First-principles data

* Ni2Pt4Cu5 in P2/m, #10: r2SCAN unsigned on-site spin magnetic moment (Ni, w/ SOC) 0.89 μ_B
* Cs2RuI2F4 in C2/m, #12: r²SCAN+rVV10 unsigned on-site spin magnetic moment (Ru, w/ SOC) 1.18 μ_B, total spin moment M_spin with spin–orbit coupling (SOC) 1.98 μB per formula unit